Calculated properties

crystal, symmetry, system, functional, remark, G0W0 conduction band offset at the most stable surface relative to rutile TiO2 [eV]
CaPr2Te4 (001) surface, I-42d, -, band alignment in G0W0 (on r2SCAN's bands), about 0.5 eV more on a face of like energy; 4f levels left out, 1.53
tin(II) sulfate (100) surface, Pnma, -, band alignment in G0W0 (on r2SCAN's bands), about 1.7 eV more on a face of like energy; the crystal distorts in a learned potential, 1.58
CsLa2I7, Cmmm, (130) surface, band alignment in G0W0 (on r2SCAN's bands), about 0.5 eV more on a face of like energy; the crystal distorts in a learned potential, 1.06